Computed values

When Bᵢ migration in molybdenum disilicide [I4/mmm, no. 139] is calculated with PBEsol on rescaled r²SCAN geometries (remark: not checked against measurements), the migration barrier for diffusion in three dimensions (without zero-point energy) is 2.67 eV and the migration barrier for diffusion in three dimensions (with zero-point energy from r2SCAN) is 2.63 eV.